We ran r2SCAN+rVV10 on ordered Ga0.5Al0.5Se0.5S0.5 (No. 156) and found that its distance between the nearest aluminum and sulfur atoms is 2.33 angstrom and its distance between the nearest gallium and selenium atoms is 2.44 angstrom.
We ran r²SCAN on double perovskite IrCuSr2O6 and found that its distance between the nearest iridium and oxygen atoms is 1.93 angstrom, its distance between the nearest copper and oxygen atoms is 1.94 angstrom and its distance between the nearest strontium and oxygen atoms is 2.60 angstrom.
When TlAgSbTe3 (P21/m) is calculated with r2SCAN+rVV10, the Ag–Ag nearest-neighbor distance is 2.80 angstrom, the distance between the nearest silver and tellurium atoms is 2.83 angstrom, the distance between the nearest antimony and tellurium atoms is 2.96 angstrom and the distance between the nearest thallium and tellurium atoms is 3.42 angstrom.
We ran r2SCAN+rVV10 on C16H22O2 (No. 2) and found that its distance between the nearest hydrogen and oxygen atoms is 0.98 angstrom, its distance between the nearest carbon and hydrogen atoms is 1.09 angstrom, its C–C nearest-neighbor distance is 1.39 angstrom and its distance between the nearest carbon and oxygen atoms is 1.42 angstrom.
When C17H14Cl2N2O2 (No. 2) is calculated with r2SCAN+rVV10, the distance between the nearest carbon and chlorine atoms is 1.73 angstrom.
When Zr6PtBr15 (No. 229) is calculated with r2SCAN+rVV10, the distance between the nearest platinum and zirconium atoms is 2.62 angstrom and the distance between the nearest zirconium and bromine atoms is 2.70 angstrom.
When WVTi (No. 74) is calculated with r²SCAN, the V–V nearest-neighbor distance is 2.54 angstrom, the distance between the nearest vanadium and tungsten atoms is 2.56 angstrom and the distance between the nearest titanium and tungsten atoms is 2.99 angstrom.
We ran r²SCAN on In6Mg5Sc (No. 71) and found that its distance between the nearest scandium and indium atoms is 3.11 angstrom and its distance between the nearest magnesium and indium atoms is 3.12 angstrom.
When Rh3HfY2 (No. 164) is calculated with r²SCAN, the distance between the nearest yttrium and rhodium atoms is 2.80 angstrom and the distance between the nearest hafnium and rhodium atoms is 2.85 angstrom.
When Ca2CuAl3 (P63/mmc) is calculated with r²SCAN, the distance between the nearest copper and aluminum atoms is 2.71 angstrom and the distance between the nearest calcium and aluminum atoms is 3.18 angstrom.
When Bi2Ba5AsO (No. 36) is calculated with r2SCAN+rVV10, the distance between the nearest barium and oxygen atoms is 2.40 angstrom, the distance between the nearest barium and arsenic atoms is 3.17 angstrom and the distance between the nearest barium and bismuth atoms is 3.53 angstrom.
We ran r²SCAN on Zn4PtIr2 (No. 65) and found that its Zn–Zn nearest-neighbor distance is 2.55 angstrom, its distance between the nearest iridium and zinc atoms is 2.58 angstrom and its distance between the nearest platinum and zinc atoms is 2.58 angstrom.
We ran r²SCAN on Zn2CsAsH2 (No. 63) and found that its distance between the nearest zinc and hydrogen atoms is 1.75 angstrom, its distance between the nearest zinc and arsenic atoms is 2.53 angstrom and its distance between the nearest cesium and hydrogen atoms is 3.47 angstrom.
When Cs2NaLuF6 (Fm-3m) is calculated with r²SCAN, the distance between the nearest lutetium and fluorine atoms is 2.14 angstrom, the distance between the nearest sodium and fluorine atoms is 2.34 angstrom and the distance between the nearest cesium and fluorine atoms is 3.17 angstrom.
When SnInAg2Te4 (No. 121) is calculated with r2SCAN+rVV10, the distance between the nearest silver and tellurium atoms is 2.77 angstrom, the distance between the nearest indium and tellurium atoms is 2.81 angstrom and the distance between the nearest tin and tellurium atoms is 2.92 angstrom.
When Zn8Pd3 (No. 12) is calculated with r²SCAN, the distance between the nearest palladium and zinc atoms is 2.61 angstrom and the Zn–Zn nearest-neighbor distance is 2.62 angstrom.